Computed values

- slab model of the orthorhombic Pca21 Hf0.5Zr0.5O2 (010) surface (free-standing, 7 cation layers), polar axis: c, ordering: alternate Hf and Zr planes, adsorbates: none: HSE06 on r²SCAN+rVV10 geometries (remark: not checked against measurements; the k-mesh can miss a band edge) ionisation potential referenced to the higher of the two faces' vacuum levels 8.11 eV, surface ionization potential on the side where the vacuum level lies lower 8.04 eV, depth of the conduction band minimum below the higher of the two surface vacuum levels 3.12 eV, lower-vacuum-level-side electron affinity 3.05 eV, calculated VBM–CBM gap (counting any surface states) 4.99 eV
- freestanding (001)-oriented tetragonal HfO2 (P42/nmc) thin film with a thickness of 7 cation layers, pristine surface, indexed using lattice parameters 3.6, 3.6 and 5.2 Å: one-shot HSE06 on r²SCAN+rVV10 orbitals and geometries (remark: not checked against measurements; the k-mesh can miss a band edge) E_vac − E_VBM averaged over both surfaces 8.46 eV, mean of the top- and bottom-surface EAs 2.98 eV, calculated VBM–CBM gap (counting any surface states) 5.48 eV
- slab model of the orthorhombic Pca21 ZrO2 (010) surface (free-standing, 7 cation layers), polar axis along c, clean surfaces: r²SCAN+rVV10 (remark: not checked against measurements; the k-mesh can miss a band edge) ionisation potential referenced to the higher of the two faces' vacuum levels 7.35 eV, surface ionization potential on the side where the vacuum level lies lower 7.22 eV, depth of the conduction band minimum below the higher of the two surface vacuum levels 3.53 eV, lower-vacuum-level-side electron affinity 3.40 eV, calculated VBM–CBM gap (counting any surface states) 3.82 eV